## H/Ge(100)-(2×1) (1 ML, one H per dimer atom), surface Ge atom (bonded to H and 2 Ge, and to C of the adsorbate; 0.1 Å above the adsorbate-free surface's top heavy atom) beside reacted InMe3 (split into C2H6In (on Ge) and CH3 (on Ge)), coverage 0.78 per nm²
HSE06 ΔSCF on r2SCAN+rVV10 geometries results
remark: its lab check passed, but had no case like this; a 3p hole stands in for the 3d one; other products may be lower
BE(Ge 3d5/2) relative to E_vac of the surface prior to adsorption (single-line experimental calibration): 34.14 eV
Ge 3d5/2 binding energy shift relative to the substrate peak: 0.43 eV